First-principles data

rMS-RPBEl run on B4N3P in Amm2, neutral boron monovacancy (next to 2 N), relative to the pure elements, supercell of 64 atoms (remark: doubtful: it includes the strain energy of another functional's geometry) finished: energy of formation = -0.65 eV
r²SCAN run on PdCu3 in P63/mmc, neutral Cu vacancy, 24-atom cell, Pd-rich finished: energy of formation = 1.08 eV
SOGGA run on Ta2Pt2Se5Te3 in P3m1, neutral selenium-on-tellurium antisite defect (site 2 of 3), relative to the pure elements, supercell of 36 atoms (remark: doubtful: it includes the strain energy of another functional's geometry) finished: energy of formation = -0.51 eV
OFR2 run on Hf2CoAl8 in P4/mmm, neutral aluminum monovacancy (site 3 of 3), relative to the pure elements, supercell of 33 atoms (remark: doubtful: it includes the strain energy of another functional's geometry) finished: energy of formation = 1.94 eV